| Crystal | Symmetry | System | Method | Computed band gap [eV] | expt. |
|---|---|---|---|---|---|
| Rb2N2O3Se2S | Pm | +0.8% biaxial strain in the (001) plane | HSE06@PBE | 2.01 | - |
| Ga₃AlAs₄ | P3m1, No. 156 | at 4 GPa | HSEsol | 1.48 | Ga0.75Al0.25As (alloy, F-43m): band gap = 1.81 eV (film, 300 K, direct, reflectivity) |